| Formula | System | Functional | Remark | Tensile (+) or compressive (−) surface stress along the cell's 8.81 Å axis [N/m] | Surface stress component perpendicular to the 8.81 Å axis (positive in tension) [N/m] | Absolute shear surface stress along the 8.81 Å lattice vector [N/m] |
|---|---|---|---|---|---|---|
| 6-cation-layer rutile (P42/mnm) GeO₂(101) slab in vacuum | 2×1 surface unit cell, area 46 Å², H₂O adsorbed on both sides, 1 on each | r²SCAN+rVV10 | not checked against measurements | 1.15 | 2.37 | 0.00 |